First-principles data

HfO$_2$ (polar orthorhombic Pca2₁) doped with Al on 6.25% of the cation sublattice and charge-balanced by vacancies on 1.56% of O sites, (001) film, +2% biaxial strain, Hf$_{30}$Al$_2$O$_{63}$ SQS cell, single domain, axis 1 = long axis, axis 3 ∥ P (fluorite reference) by DFT-PBEsol (remark: not checked against measurements) => elastic modulus C44 73 GPa, elastic modulus C55 38 GPa, elastic modulus C66 81 GPa
cation-codoped polar orthorhombic HfO$_2$ containing Lu (6.25% of cation sites) and Ta (6.25% of cation sites), fully relaxed, one Hf$_{28}$Lu$_2$Ta$_2$O$_{64}$ special quasirandom structure (SQS), single-domain, x_1 along the long axis and x_3 along P, with P referenced to fluorite by DFT (LDA) (remark: not checked against measurements) => elastic modulus C44 95 GPa, elastic modulus C55 100 GPa, elastic modulus C66 142 GPa
Ge-substituted Pca2₁ ZrO$_2$, 6.25% of cation sites, (111) film, 0% biaxial strain, Zr$_{30}$Ge$_2$O$_{64}$ SQS cell, single domain, axis 1 = long axis, axis 3 ∥ P (fluorite reference) by DFT-PBEsol (remark: not checked against measurements) => elastic modulus C44 76 GPa, elastic modulus C55 63 GPa, elastic modulus C66 100 GPa
Hf$_{0.5}$Zr$_{0.5}$O$_2$ (polar orthorhombic Pca2₁) doped with Ga on 6.25% of the cation sublattice and charge-balanced by vacancies on 1.56% of O sites, (001) film, -1% biaxial strain, Hf$_{15}$Zr$_{15}$Ga$_2$O$_{63}$ SQS cell, single domain, axis 1 = long axis, axis 3 ∥ P (fluorite reference) by DFT-r2SCAN (remark: not checked against measurements) => elastic modulus C44 76 GPa, elastic modulus C55 71 GPa, elastic modulus C66 113 GPa
Sn-substituted Pca2₁ Hf$_{0.5}$Zr$_{0.5}$O$_2$, 6.25% of cation sites, (111) film, 0% biaxial strain, Hf$_{15}$Zr$_{15}$Sn$_2$O$_{64}$ SQS cell, single domain, axis 1 = long axis, axis 3 ∥ P (fluorite reference) by DFT-PBEsol (remark: not checked against measurements) => elastic modulus C44 86 GPa, elastic modulus C55 82 GPa, elastic modulus C66 124 GPa
HfO$_2$ (polar orthorhombic Pca2₁) doped with Er on 6.25% of the cation sublattice and charge-balanced by vacancies on 1.56% of O sites, (001) film, +2% biaxial strain, Hf$_{30}$Er$_2$O$_{63}$ SQS cell, single domain, axis 1 = long axis, axis 3 ∥ P (fluorite reference) by DFT (LDA) (remark: not checked against measurements) => elastic modulus C44 86 GPa, elastic modulus C55 77 GPa, elastic modulus C66 110 GPa
Ce-substituted Pca2₁ HfO$_2$, 6.25% of cation sites, (111) film, -1% biaxial strain, Hf$_{30}$Ce$_2$O$_{64}$ SQS cell, single domain, axis 1 = long axis, axis 3 ∥ P (fluorite reference) by r2SCAN+rVV10 (remark: not checked against measurements) => elastic modulus C44 97 GPa, elastic modulus C55 98 GPa, elastic modulus C66 138 GPa
Hf$_{0.5}$Zr$_{0.5}$O$_2$ (polar orthorhombic Pca2₁) doped with Sc on 12.5% of the cation sublattice and charge-balanced by vacancies on 3.12% of O sites, (001) film, 0% biaxial strain, Hf$_{14}$Zr$_{14}$Sc$_4$O$_{62}$ SQS cell, single domain, axis 1 = long axis, axis 3 ∥ P (fluorite reference) by DFT-PBEsol (remark: not checked against measurements) => elastic modulus C44 66 GPa, elastic modulus C55 58 GPa, elastic modulus C66 89 GPa
oxygen-deficient ferroelectric o-phase Hf$_{0.5}$Zr$_{0.5}$O$_2$ (Pca2_1), uncompensated, O-site vacancy fraction 4.69%, fully relaxed, one Hf$_{16}$Zr$_{16}$O$_{61}$ special quasirandom structure (SQS), single-domain, x_1 along the long axis and x_3 along P, with P referenced to fluorite by DFT-r2SCAN (remark: not checked against measurements) => elastic modulus C44 90 GPa, elastic modulus C55 89 GPa, elastic modulus C66 129 GPa
Ce-substituted Pca2₁ Hf$_{0.5}$Zr$_{0.5}$O$_2$, 6.25% of cation sites, (001) film, +3% biaxial strain, Hf$_{15}$Zr$_{15}$Ce$_2$O$_{64}$ SQS cell, single domain, axis 1 = long axis, axis 3 ∥ P (fluorite reference) by DFT-PBEsol (remark: not checked against measurements) => elastic modulus C44 75 GPa, elastic modulus C55 44 GPa, elastic modulus C66 80 GPa
Hf$_{0.5}$Zr$_{0.5}$O$_2$ (polar orthorhombic Pca2₁) doped with Sc on 6.25% of the cation sublattice and charge-balanced by vacancies on 1.56% of O sites, (001) film, -3% biaxial strain, Hf$_{15}$Zr$_{15}$Sc$_2$O$_{63}$ SQS cell, single domain, axis 1 = long axis, axis 3 ∥ P (fluorite reference) by DFT-r2SCAN (remark: not checked against measurements) => elastic modulus C44 89 GPa, elastic modulus C55 98 GPa, elastic modulus C66 143 GPa
HfO$_2$ (polar orthorhombic Pca2₁) doped with Nd on 6.25% of the cation sublattice and charge-balanced by vacancies on 1.56% of O sites, (111) film, 0% biaxial strain, Hf$_{30}$Nd$_2$O$_{63}$ SQS cell, single domain, axis 1 = long axis, axis 3 ∥ P (fluorite reference) by DFT-r2SCAN (remark: not checked against measurements) => elastic modulus C44 90 GPa, elastic modulus C55 79 GPa, elastic modulus C66 117 GPa
polar orthorhombic (Pca21) HfO2 with La on 6.25% of the cation sites and compensating vacancies on 1.56% of the O sites, (111) film at +1% biaxial strain, one quasi-random Hf30La2O63 cell, single domain, axis 1 the long one and 3 along the polarization as counted from fluorite by DFT-PBEsol (remark: not checked against measurements) => elastic modulus C44 82 GPa, elastic modulus C55 71 GPa, elastic modulus C66 106 GPa
ZrO$_2$ (polar orthorhombic Pca2₁) doped with Y on 6.25% of the cation sublattice and charge-balanced by vacancies on 1.56% of O sites, (001) film, -3% biaxial strain, Zr$_{30}$Y$_2$O$_{63}$ SQS cell, single domain, axis 1 = long axis, axis 3 ∥ P (fluorite reference) by DFT (LDA) (remark: not checked against measurements) => elastic modulus C44 82 GPa, elastic modulus C55 88 GPa, elastic modulus C66 133 GPa
yttrium- and cerium-doped Pca2_1 Hf$_{0.5}$Zr$_{0.5}$O$_2$ with the two dopants on 6.25% and 3.12% of the cation sites respectively and 1.56% of the O sites vacant for charge compensation, fully relaxed, one Zr$_{15}$Hf$_{14}$Y$_2$CeO$_{63}$ special quasirandom structure (SQS), single-domain, x_1 along the long axis and x_3 along P, with P referenced to fluorite by DFT-r2SCAN (remark: not checked against measurements) => elastic modulus C44 82 GPa, elastic modulus C55 76 GPa, elastic modulus C66 109 GPa
cation-codoped polar orthorhombic ZrO$_2$ containing La (6.25% of cation sites) and Nb (6.25% of cation sites), fully relaxed, one Zr$_{28}$La$_2$Nb$_2$O$_{64}$ special quasirandom structure (SQS), single-domain, x_1 along the long axis and x_3 along P, with P referenced to fluorite by DFT-HSE06 (remark: not checked against measurements) => elastic modulus C44 82 GPa, elastic modulus C55 69 GPa, elastic modulus C66 107 GPa
polar o-phase of ZrO$_2$ (Pca2₁), (011) layer strained biaxially by +2%, no domain walls, long axis as 1 and polarization direction as 3, fluorite taken as the nonpolar reference by DFT (LDA) (remark: not checked against measurements) => elastic modulus C44 84 GPa, elastic modulus C55 80 GPa, elastic modulus C66 118 GPa
oxygen-deficient ferroelectric o-phase Hf$_{0.5}$Zr$_{0.5}$O$_2$ (Pca2_1), uncompensated, O-site vacancy fraction 3.12%, (111) film, 0% biaxial strain, Hf$_{16}$Zr$_{16}$O$_{62}$ SQS cell, single domain, axis 1 = long axis, axis 3 ∥ P (fluorite reference) by DFT-PBEsol (remark: not checked against measurements) => elastic modulus C44 86 GPa, elastic modulus C55 89 GPa, elastic modulus C66 127 GPa
Hf$_{0.5}$Zr$_{0.5}$O$_2$ (polar orthorhombic Pca2₁) doped with Mg on 6.25% of the cation sublattice and charge-balanced by vacancies on 3.12% of O sites, fully relaxed, one Hf$_{15}$Zr$_{15}$Mg$_2$O$_{62}$ special quasirandom structure (SQS), single-domain, x_1 along the long axis and x_3 along P, with P referenced to fluorite by DFT-HSE06 (remark: not checked against measurements) => elastic modulus C44 78 GPa, elastic modulus C55 74 GPa, elastic modulus C66 102 GPa
polar orthorhombic (Pca21) ZrO2 with Gd on 6.25% of the cation sites and compensating vacancies on 1.56% of the O sites, (111) film at -1% biaxial strain, one quasi-random Zr30Gd2O63 cell, single domain, axis 1 the long one and 3 along the polarization as counted from fluorite by DFT-PBEsol (remark: not checked against measurements) => elastic modulus C44 70 GPa, elastic modulus C55 75 GPa, elastic modulus C66 109 GPa
Hf$_{0.5}$Zr$_{0.5}$O$_2$ (polar orthorhombic Pca2₁) doped with Y on 12.5% of the cation sublattice and charge-balanced by vacancies on 3.12% of O sites, (001) film, +2% biaxial strain, Hf$_{14}$Zr$_{14}$Y$_4$O$_{62}$ SQS cell, single domain, axis 1 = long axis, axis 3 ∥ P (fluorite reference) by DFT-PBEsol (remark: not checked against measurements) => elastic modulus C44 68 GPa, elastic modulus C55 52 GPa, elastic modulus C66 82 GPa
cation-codoped polar orthorhombic HfO$_2$ containing Si (3.12% of cation sites) and Ti (3.12% of cation sites), fully relaxed, one Hf$_{30}$SiTiO$_{64}$ special quasirandom structure (SQS), single-domain, x_1 along the long axis and x_3 along P, with P referenced to fluorite by DFT (LDA) (remark: not checked against measurements) => elastic modulus C44 86 GPa, elastic modulus C55 82 GPa, elastic modulus C66 124 GPa
ZrO$_2$ (polar orthorhombic Pca2₁) doped with Ca on 3.12% of the cation sublattice and charge-balanced by vacancies on 1.56% of O sites, (001) film, +3% biaxial strain, Zr$_{31}$CaO$_{63}$ SQS cell, single domain, axis 1 = long axis, axis 3 ∥ P (fluorite reference) by DFT-PBEsol (remark: not checked against measurements) => elastic modulus C44 68 GPa, elastic modulus C55 38 GPa, elastic modulus C66 73 GPa
cation-codoped polar orthorhombic ZrO$_2$ containing Y (6.25% of cation sites) and Ta (6.25% of cation sites), (001) film, -2% biaxial strain, Zr$_{28}$Y$_2$Ta$_2$O$_{64}$ SQS cell, single domain, axis 1 = long axis, axis 3 ∥ P (fluorite reference) by DFT (LDA) (remark: not checked against measurements) => elastic modulus C44 87 GPa, elastic modulus C55 100 GPa, elastic modulus C66 145 GPa
ZrO$_2$ (polar orthorhombic Pca2₁) doped with Sc on 6.25% of the cation sublattice and charge-balanced by vacancies on 1.56% of O sites, (111) film, +3% biaxial strain, Zr$_{30}$Sc$_2$O$_{63}$ SQS cell, single domain, axis 1 = long axis, axis 3 ∥ P (fluorite reference) by DFT-PBEsol (remark: not checked against measurements; the polar phase is strongly distorted) => elastic modulus C44 58 GPa, elastic modulus C55 10 GPa, elastic modulus C66 54 GPa
La-doped polar orthorhombic (Pca2_1) Hf$_{0.5}$Zr$_{0.5}$O$_2$ with La on 6.25% of cation sites, compensating vacancies on 1.56% and uncompensated vacancies on 3.12% of the O sites, fully relaxed, one Hf$_{15}$Zr$_{15}$La$_2$O$_{61}$ special quasirandom structure (SQS), single-domain, x_1 along the long axis and x_3 along P, with P referenced to fluorite by DFT-HSE06 (remark: not checked against measurements) => elastic modulus C44 88 GPa, elastic modulus C55 74 GPa, elastic modulus C66 107 GPa
polar orthorhombic (Pca21) HfO2 with Al on 6.25% of the cation sites, Si on 3.12% of the cation sites and compensating vacancies on 1.56% of the O sites, stress-free, one quasi-random Hf29Al2SiO63 cell, single domain, axis 1 the long one and 3 along the polarization as counted from fluorite by DFT-PBEsol (remark: not checked against measurements) => elastic modulus C44 70 GPa, elastic modulus C55 23 GPa, elastic modulus C66 89 GPa
polar orthorhombic (Pca21) HfO$_2$ with Gd on 6.25% of the cation sites and F on 3.12% of the anion sites, fully relaxed, one Hf$_{30}$Gd$_2$O$_{62}$F$_2$ special quasirandom structure (SQS), single-domain, x_1 along the long axis and x_3 along P, with P referenced to fluorite by DFT-HSE06 (remark: not checked against measurements) => elastic modulus C44 93 GPa, elastic modulus C55 83 GPa, elastic modulus C66 125 GPa
ZrO$_2$ (polar orthorhombic Pca2₁) doped with Er on 12.5% of the cation sublattice and charge-balanced by vacancies on 3.12% of O sites, fully relaxed, one Zr$_{28}$Er$_4$O$_{62}$ special quasirandom structure (SQS), single-domain, x_1 along the long axis and x_3 along P, with P referenced to fluorite by DFT-HSE06 (remark: not checked against measurements; a more distorted form of the stress-free polar phase is lower) => elastic modulus C44 73 GPa, elastic modulus C55 65 GPa, elastic modulus C66 98 GPa
HfO$_2$ (polar orthorhombic Pca2₁) doped with Sr on 6.25% of the cation sublattice and charge-balanced by vacancies on 3.12% of O sites, (001) film, 0% biaxial strain, Hf$_{30}$Sr$_2$O$_{62}$ SQS cell, single domain, axis 1 = long axis, axis 3 ∥ P (fluorite reference) by DFT-r2SCAN (remark: not checked against measurements) => elastic modulus C44 90 GPa, elastic modulus C55 76 GPa, elastic modulus C66 107 GPa
Hf$_{0.5}$Zr$_{0.5}$O$_2$ (polar orthorhombic Pca2₁) doped with Gd on 6.25% of the cation sublattice and charge-balanced by vacancies on 1.56% of O sites, (001) film, +3% biaxial strain, Hf$_{15}$Zr$_{15}$Gd$_2$O$_{63}$ SQS cell, single domain, axis 1 = long axis, axis 3 ∥ P (fluorite reference) by DFT-PBEsol (remark: not checked against measurements) => elastic modulus C44 72 GPa, elastic modulus C55 37 GPa, elastic modulus C66 76 GPa
polar orthorhombic (Pca21) HfO2 with Ti on 6.25% of the cation sites, (001) film at -3% biaxial strain, one quasi-random Hf30Ti2O64 cell, single domain, axis 1 the long one and 3 along the polarization as counted from fluorite by DFT (LDA) (remark: not checked against measurements) => elastic modulus C44 98 GPa, elastic modulus C55 115 GPa, elastic modulus C66 168 GPa